crystal; system; theory; remark; overall reaction energy per atom removed [eV]
a-AlF3; reaction Al* + 3 F* + Hhfac(g) → Al vacancy + AlF2(hfac)(g) + HF(g) at a top Al atom (originally bonded to 5 F), 1.39 nm² cell; rev-vdW-DF2//r2SCAN+rVV10; "r2SCAN+rVV10 missed its lab check on which materials etch; one site of one small amorphous model"; 2.88